First-principles data

## cubic silicon [Fd-3m, cubic], Nb substituting for Si at the interstitial-type Frank partial, Burgers vector 1/3⟨111⟩, line along ⟨110⟩, fault plane (111), core structure: 5/7 ring, with every atom fourfold, one defect per 15.4 Å of line
dielectric-dependent r²SCAN hybrid on r²SCAN geometries results
remark: the same calculation in r2SCAN missed its lab check
binding energy to the dislocation in charge state 0 (positive = attractive): 2.19 eV

## cubic gallium arsenide [F-43m, cubic], O_i at the As-terminated core of the Lomer dislocation, Burgers vector 1/2⟨110⟩, line along ⟨110⟩, glide plane (001), core structure: 5/7 ring, one defect per 16.0 Å of line
r2SCAN results
remark: this method missed its lab check in Si; may be much too strong, as the cell's other dislocations add to the shear; includes the potential of a charged line, which depends on the cell; the crystal between the cell's cores is strongly sheared
binding energy to the dislocation in charge state -2 (positive = attractive): 2.76 eV

## cubic silicon carbide [F-43m, cubic], Ta_Si at the Si core of the Lomer edge dislocation, Burgers vector 1/2⟨110⟩, line along ⟨110⟩, glide plane (001), core structure: 5/7 ring, one defect per 12.3 Å of line
r2SCAN results
remark: this method missed its lab check in Si; the crystal between the cell's cores is strongly sheared
dislocation binding energy for a Fermi level 0.34 eV above the valence band maximum, positive if attractive: 1.47 eV
dislocation binding energy for a Fermi level 1.66 eV above the valence band maximum, positive if attractive: 1.47 eV

## cubic indium phosphide [F-43m, cubic], S_P at the P core of the Lomer edge dislocation, Burgers vector 1/2⟨110⟩, line along ⟨110⟩, glide plane (001), core structure: 5/7 ring, one defect per 16.7 Å of line
r2SCAN results
remark: this method missed its lab check in Si; includes the potential of a charged line, which depends on the cell; the crystal between the cell's cores is strongly sheared
binding energy to the dislocation in charge state +1 (positive = attractive): 0.20 eV